First-principles data

| compound | space group | system | theory | result |
|---|---|---|---|---|
| (001) tetragonal dimanganese arsenide surface | P4/nmm | 12.6 Å thick layer | r2SCAN | net magnetization 2.12 μB per atom |
| (100) LiCsTeO4 surface | I-4 | 15.1 Å thick layer | PBE | electron affinity 4.16 eV |